{"formula": "BH2OH adsorbed on Mo(110)", "xc": "rev-vdW-DF2", "remark": "this method missed its lab check on binding energies", "adsorption free energy in the harmonic approximation at 200 °C and 10 Pa [eV]": -0.89, "adsorption free energy in the harmonic approximation at 300 °C and 10 Pa [eV]": -0.62, "adsorption free energy in the harmonic approximation at 400 °C and 10 Pa [eV]": -0.35}
{"formula": "SiH2Br2* on Si-terminated t-MoSi2(112)", "xc": "rev-vdW-DF2", "remark": "this method missed its lab check on binding energies", "adsorption free energy in the harmonic approximation at 200 °C and 10 Pa [eV]": 0.76, "adsorption free energy in the harmonic approximation at 300 °C and 10 Pa [eV]": 1.01, "adsorption free energy in the harmonic approximation at 400 °C and 10 Pa [eV]": 1.25}
{"formula": "cyclo[CH2CH2CH2CH2CH2CH2CHCH] surface species on ruthenium (0001)", "xc": "r2SCAN+rVV10//rev-vdW-DF2", "remark": "the same calculation in rev-vdW-DF2 missed its lab check on binding energies", "adsorption free energy in the harmonic approximation at 200 °C and 10 Pa [eV]": -0.93, "adsorption free energy in the harmonic approximation at 300 °C and 10 Pa [eV]": -0.64, "adsorption free energy in the harmonic approximation at 400 °C and 10 Pa [eV]": -0.36}